Computed values

crystal & symmetry & case & method & remark & result \\
\hline
TiFe4In & F-43m & neutral Fe-on-Ti antisite, 24-atom cell & MGGAC & doubtful & density of states within about 0.4 eV of the Fermi energy 0.774 states/eV per atom; spin polarization near E_F -43.38 %; total spin moment m_s of the cell 37.93 Bohr magnetons; highest spin moment of any atom 3.086 Bohr magnetons \\
LaNiAl4Ge2 & R-3m, #166 & neutral Ge-site vacancy, 32-atom cell & HSE06 & - & density of states within about 0.4 eV of the Fermi energy 0.221 states/eV per atom \\
CaYAuAg & F-43m & neutral Ca vacancy, 32-atom cell & r2SCAN & - & density of states within about 0.4 eV of the Fermi energy 0.664 states/eV per atom \\
YRu6P4 & P-6m2 & neutral Ru-on-P antisite (9-fold site), 33-atom cell & HSEsol & doubtful: the average over energy may be far from the value at the Fermi level itself, and can even change the other way & density of states within about 0.4 eV of the Fermi energy 0.306 states/eV per atom \\
Zr6BI12 & R-3 & Nb substituting for Zr, 1 in 12 & HISS & doubtful: the average over energy may be far from the value at the Fermi level itself, and can even change the other way & density of states within about 0.4 eV of the Fermi energy 0.118 states/eV per atom \\
Ti2NbRu6Al3 & C2/m & neutral Al-on-Ti antisite, 24-atom cell & HSE06 & - & density of states within about 0.4 eV of the Fermi energy 0.414 states/eV per atom \\
CaPd6Cu6 & C2/m, #12 & neutral Pd-site vacancy (site 1 of 3), 26-atom cell & r²SCAN+SOC & - & density of states within about 0.4 eV of the Fermi energy 0.345 states/eV per atom \\
Zr2Te & C2/m, #12 & - & LDA & - & density of states within about 0.4 eV of the Fermi energy 0.843 states/eV per atom \\
Fe5RhPt2 & I4/mmm & Ni substituting for Rh, 1 in 4 & PBEsol & - & density of states within about 0.4 eV of the Fermi energy 1.151 states/eV per atom; spin polarization near E_F -17.18 %; total spin moment m_s of the cell 57.18 Bohr magnetons; highest spin moment of any atom 2.727 Bohr magnetons \\
TaRuPtPd & Pmmm, #47 & neutral Pd-site vacancy, 32-atom cell & BEEF-vdW & - & density of states within about 0.4 eV of the Fermi energy 0.637 states/eV per atom \\
Ag3Cu7 & R-3m, #166 & Mn replacing Cu (site 1 of 4), 14.3% Mn & PBEsol & - & density of states within about 0.4 eV of the Fermi energy 0.426 states/eV per atom; spin polarization near E_F -14.65 %; total spin moment m_s of the cell 3.238 Bohr magnetons; highest spin moment of any atom 3.085 Bohr magnetons \\
In5GaN4As2 & Cm, #8 & neutral Ga self-interstitial, 24-atom cell & r2SCAN & - & density of states within about 0.4 eV of the Fermi energy 0.112 states/eV per atom \\
SrAg6Zn6 & C2/m, #12 & - & GAM & - & density of states within about 0.4 eV of the Fermi energy 0.333 states/eV per atom \\
MAX-phase V2GaC & - & - & HSE06 & - & density of states within about 0.4 eV of the Fermi energy 0.415 states/eV per atom \\
Hf5Te4 & I4/m, #87 & Re replacing Hf (12-fold site), 1 in 15 & AM05 & - & density of states within about 0.4 eV of the Fermi energy 0.586 states/eV per atom \\
Si5C & Cmc2_1, #36 & neutral C-site vacancy, 60-atom cell & r2SCAN & - & density of states within about 0.4 eV of the Fermi energy 0.067 states/eV per atom \\
ScPdSi & P31m & neutral Sc interstitial, 27-atom cell & HSE06 & - & density of states within about 0.4 eV of the Fermi energy 0.305 states/eV per atom \\
Hf2Ta3Ge4 & P2_1/c, #14 & Sb replacing Ge (next to 1 Ge, 4 Hf and 4 Ta), 1 in 16 & r²SCAN-L & - & density of states within about 0.4 eV of the Fermi energy 0.397 states/eV per atom \\
YTa2Ni9 & R-3m, #166 & - & optB86b-vdW & - & density of states within about 0.4 eV of the Fermi energy 1.044 states/eV per atom \\
YGa6 & P4/nbm, #125 & neutral Y-on-Ga antisite defect (5-fold site), 28-atom cell & HISS & - & density of states within about 0.4 eV of the Fermi energy 0.257 states/eV per atom \\
Ti4Mo4C3N5 & P3m1, #156 & B replacing N (site 3 of 5), 20% B & r2SCAN & - & density of states within about 0.4 eV of the Fermi energy 0.563 states/eV per atom \\
Ba5Sr4 & I4/mmm, #139 & neutral Sr-site vacancy, 27-atom cell & r2SCAN & - & density of states within about 0.4 eV of the Fermi energy 1.459 states/eV per atom \\
Zr3Ti5N8 & F222, #22 & - & HSE06 & - & density of states within about 0.4 eV of the Fermi energy 0.337 states/eV per atom \\
Hf4Co7Ge6 & Im-3m, #229 & Cd replacing Ge, 1 in 12 & PBEsol & - & density of states within about 0.4 eV of the Fermi energy 0.454 states/eV per atom \\